Computed values

Crystal  Symmetry  Case  Functional  Remark  Result
B33 NiZr (001) surface  -  6.1-Å-thick slab  revPBE  doubtful: it includes the strain energy of another functional's geometry  surface energy 2.04 J/m²
FeNiB2  Amm2  (010) surface, 5.7 Å film  DFT (PBEsol)  -  density of states within about 0.2 eV of the Fermi level 0.534 states/eV per atom; spin polarisation near the Fermi level -26.24 %; largest spin moment on one atom 1.923 μB